Computed values

r2SCAN+D3(BJ) run on GaSb3S3Te3 (Pm, no. 6), -0.5% uniaxial deformation along [010] finished: unit-cell parameter a = 6.975 Å, unit-cell parameter b = 3.918 Å, lattice parameter c = 10.31 Å, density ρ = 5.532 g/cm³, mean distance to the closest neighbouring atom = 2.686 Å, shortest Te–neighbor distance in the first coordination shell = 2.674 Å